Computed values

Crystal	Symmetry	System	Theory	Result
MgSb₂F₁₂	R-3, no. 148	-	r2SCAN+rVV10	calculated density 4.29 g cm⁻³; decomposition energy ΔEd (compound minus competing phases) -64 meV/atom; E_coh 3.99 eV/atom
AgCuZnCl4	I-4	-	HSE06	calculated band gap Eg 3.05 eV
K₂ThO₃	C2/m, no. 12	-	r²SCAN	formation energy -2.82 eV/atom
Pd/Pt/Au(111) surface (T = 150 °C)	-	-	RPBE	minimum site-exchange energy with the second layer -0.06 eV; E_ads(CO) -1.83 eV
Li2PdCl6	P-1	-	DD-RSH-CAM	calculated fundamental gap at the DD-RSH-CAM level 3.79 eV
Rh(substrate)/Co₃/Rh₁/Zn₁ strained by +2%	-	-	PBEsol	elastic energy of the magnetic layer and cap 2.12 J/m2
PtPb2	I4/mcm	(110) surface	r2SCAN+rVV10	γ_surf 0.61 J/m2
LuCu₂ScO₄	P-3m1, no. 164	-	r²SCAN	magnetization M 0.00 μB/atom